compound; space group; case; functional; mean ratio of phonon linewidth to phonon frequency at 300 K from the Boltzmann equation with MLIP force constants [%]
orthorhombic PbLuCuSe3; #62; temperature: 300; Boltzmann equation in PET-MAD, on a structure that the potential relaxed and DFT didn't; 8.22